the free ion's multiplets gives La₂YbSb₄ (space group P-4m2) a theoretical free-ion effective moment per f ion at room temperature of 0.00 Bohr magnetons.